Within r²SCAN, an O atom (bonded to 3 In and 1 Zn; 3.55 Å from the defect) at interstitial H (charge -1; as H on metal; nearest metals Zn at 1.6 Å, Zn at 2.4 Å, In at 2.7 Å, In at 3.3 Å and In at 3.4 Å) in amorphous indium zinc oxide with an atomic In:Zn ratio of 2:1 (remark: not checked against measurements; a learned potential made the glass; usually not the lowest form at this charge; without the cell's charged background, about 0.2 eV higher per unit of positive charge; with the core hole its sign may differ) is found to have an initial-state ΔBE(O 1s) vs. the O mean in the defect-free film of -0.28 eV and an initial-state O 1s core-level shift (CLS) from the same atom's binding energy in the pristine structure of -0.02 eV.